Q: What does DFT-r2SCAN give for Mg2Rh3O8 in C2/m (for T = 600 K)?
A: The median velocity of phonons carrying heat along the worst-conducting direction is 2.3 km s⁻¹ and the median lifetime of the phonons responsible for heat conduction along the hardest heat-flow direction is 7.3 ps.

Task: estimate the DFT-r2SCAN result for ZnMoN2 in P63/mmc (at 600 K).
Answer: median velocity of phonons carrying heat along the worst-conducting direction 3.2 km s⁻¹ and median lifetime of the phonons responsible for heat conduction along the hardest heat-flow direction 2.5 ps

Q: What does DFT-r2SCAN give for Li2CuO2 in Immm (for T = 600 K)?
A: The median speed of heat-carrying phonons along the highest-κ direction is 3.3 km s⁻¹ and the median τ of heat-carrying phonons along the κ_max direction is 2.8 ps.

Task: estimate the DFT-r2SCAN result for alpha-SrTa2O6 (for T = 300 K).
Answer: median velocity of phonons carrying heat along the worst-conducting direction 2.1 km s⁻¹ and median lifetime of the phonons responsible for heat conduction along the hardest heat-flow direction 12 ps

Task: estimate the r2SCAN+rVV10 result for KNdGeS4 in P21 (at 600 K).
Answer: median velocity of phonons carrying heat along the worst-conducting direction 1.2 km s⁻¹ and median lifetime of the phonons responsible for heat conduction along the hardest heat-flow direction 4.7 ps

Q: What does DFT-r2SCAN give for SrTb2S4 in Pnma (for T = 300 K)?
A: The median velocity of phonons carrying heat along the worst-conducting direction is 1.5 km s⁻¹ and the median lifetime of the phonons responsible for heat conduction along the hardest heat-flow direction is 13 ps.

Task: estimate the DFT-r2SCAN result for BaZn2(AsO4)2 in R-3 (for T = 300 K).
Answer: median velocity of phonons carrying heat along the worst-conducting direction 1.5 km s⁻¹ and median lifetime of the phonons responsible for heat conduction along the hardest heat-flow direction 8.4 ps

Task: estimate the DFT-r2SCAN result for BaMgAsF in P4/nmm (for T = 600 K).
Answer: median velocity of phonons carrying heat along the worst-conducting direction 2.1 km s⁻¹ and median lifetime of the phonons responsible for heat conduction along the hardest heat-flow direction 23 ps

Q: What does DFT-r2SCAN give for D022 NbAl3 (for T = 300 K)?
A: The median velocity of phonons carrying heat along the worst-conducting direction is 3.3 km s⁻¹ and the median lifetime of the phonons responsible for heat conduction along the hardest heat-flow direction is 13 ps.

Task: estimate the r2SCAN+rVV10 result for VSe4 in C2/c (for T = 300 K).
Answer: median speed of heat-carrying phonons along the highest-κ direction 2.3 km s⁻¹ and median τ of heat-carrying phonons along the κ_max direction 14 ps

Q: What does DFT-r2SCAN give for Nd2Ti2O5S2 in I4/mmm (for T = 300 K)?
A: The median velocity of phonons carrying heat along the worst-conducting direction is 2.5 km s⁻¹ and the median lifetime of the phonons responsible for heat conduction along the hardest heat-flow direction is 14 ps.

Q: What does DFT-r2SCAN give for RbPt(SO4)2 in P-1 (for T = 300 K)?
A: The median speed of heat-carrying phonons along the highest-κ direction is 1.5 km s⁻¹ and the median τ of heat-carrying phonons along the κ_max direction is 3.3 ps.

Q: What does DFT-r2SCAN give for AgPtTeO6 in C2/c (for T = 600 K)?
A: The median speed of heat-carrying phonons along the highest-κ direction is 2.0 km s⁻¹ and the median τ of heat-carrying phonons along the κ_max direction is 6.8 ps.

Task: estimate the DFT-r2SCAN result for beta′-MoO3 (for T = 600 K).
Answer: median velocity of phonons carrying heat along the worst-conducting direction 1.9 km s⁻¹ and median lifetime of the phonons responsible for heat conduction along the hardest heat-flow direction 1.3 ps

Task: estimate the r2SCAN+rVV10 result for Hg2GeO4 in Fddd (at 600 K).
Answer: median velocity of phonons carrying heat along the worst-conducting direction 1.0 km s⁻¹ and median lifetime of the phonons responsible for heat conduction along the hardest heat-flow direction 6.4 ps

Task: estimate the DFT-r2SCAN result for alpha-GdB3O6 (for T = 600 K).
Answer: median speed of heat-carrying phonons along the highest-κ direction 3.1 km s⁻¹ and median τ of heat-carrying phonons along the κ_max direction 0.43 ps

Q: What does r2SCAN+rVV10 give for Bi2MgTe4 in R-3m (for T = 300 K)?
A: The median velocity of phonons carrying heat along the worst-conducting direction is 0.72 km s⁻¹ and the median lifetime of the phonons responsible for heat conduction along the hardest heat-flow direction is 47 ps.

Task: estimate the r2SCAN+U result for NaCrF4 in P21/c (for T = 300 K).
Answer: median speed of heat-carrying phonons along the highest-κ direction 2.5 km s⁻¹ and median τ of heat-carrying phonons along the κ_max direction 2.1 ps

Q: What does r2SCAN+rVV10 give for PbZrO3 in R-3 (at 300 K)?
A: The median velocity of phonons carrying heat along the worst-conducting direction is 0.92 km s⁻¹ and the median lifetime of the phonons responsible for heat conduction along the hardest heat-flow direction is 17 ps.

Q: What does r2SCAN+rVV10 give for In2VTe4 in P-3m1 (for T = 600 K)?
A: The median speed of heat-carrying phonons along the highest-κ direction is 1.3 km s⁻¹ and the median τ of heat-carrying phonons along the κ_max direction is 16 ps.

Task: estimate the r2SCAN+rVV10 result for MnFeS2 in P-4m2 (for T = 300 K).
Answer: median speed of heat-carrying phonons along the highest-κ direction 2.3 km s⁻¹ and median τ of heat-carrying phonons along the κ_max direction 19 ps

Task: estimate the DFT-r2SCAN result for Pd(SeO3)2 in P21/c (at 600 K).
Answer: median speed of heat-carrying phonons along the highest-κ direction 2.2 km s⁻¹ and median τ of heat-carrying phonons along the κ_max direction 9.9 ps

Task: estimate the DFT-r2SCAN result for Bi5CuS8 in C2 (for T = 300 K).
Answer: median velocity of phonons carrying heat along the worst-conducting direction 0.92 km s⁻¹ and median lifetime of the phonons responsible for heat conduction along the hardest heat-flow direction 21 ps

Q: What does r2SCAN+rVV10 give for Ge2TeSe in R3m (for T = 600 K)?
A: The median velocity of phonons carrying heat along the worst-conducting direction is 0.88 km s⁻¹ and the median lifetime of the phonons responsible for heat conduction along the hardest heat-flow direction is 6.9 ps.

Task: estimate the DFT-r2SCAN result for BaVS3 in Cc (for T = 300 K).
Answer: median velocity of phonons carrying heat along the worst-conducting direction 1.4 km s⁻¹ and median lifetime of the phonons responsible for heat conduction along the hardest heat-flow direction 6.7 ps

Q: What does r2SCAN+rVV10 give for BPS4 in I222 (at 300 K)?
A: The median velocity of phonons carrying heat along the worst-conducting direction is 1.4 km s⁻¹ and the median lifetime of the phonons responsible for heat conduction along the hardest heat-flow direction is 6.0 ps.

Q: What does r2SCAN+rVV10 give for monoclinic GeAs (for T = 300 K)?
A: The median speed of heat-carrying phonons along the highest-κ direction is 1.9 km s⁻¹ and the median τ of heat-carrying phonons along the κ_max direction is 36 ps.

Q: What does r2SCAN+U give for wolframite-type MnMoO4 in P2/c (for T = 300 K)?
A: The median velocity of phonons carrying heat along the worst-conducting direction is 1.9 km s⁻¹ and the median lifetime of the phonons responsible for heat conduction along the hardest heat-flow direction is 5.0 ps.

Task: estimate the DFT-r2SCAN result for SrCu2O3 in Cmmm (at 600 K).
Answer: median velocity of phonons carrying heat along the worst-conducting direction 1.9 km s⁻¹ and median lifetime of the phonons responsible for heat conduction along the hardest heat-flow direction 3.1 ps

Task: estimate the r2SCAN+rVV10 result for monoclinic As2Se3 in P21/c (for T = 300 K).
Answer: median speed of heat-carrying phonons along the highest-κ direction 1.3 km s⁻¹ and median τ of heat-carrying phonons along the κ_max direction 11 ps

Q: What does r2SCAN+rVV10 give for KMgSb in P4/nmm (at 300 K)?
A: The median velocity of phonons carrying heat along the worst-conducting direction is 1.0 km s⁻¹ and the median lifetime of the phonons responsible for heat conduction along the hardest heat-flow direction is 15 ps.

Task: estimate the r2SCAN+U result for CoPdTeO6 in P-31c (at 300 K).
Answer: median speed of heat-carrying phonons along the highest-κ direction 2.8 km s⁻¹ and median τ of heat-carrying phonons along the κ_max direction 15 ps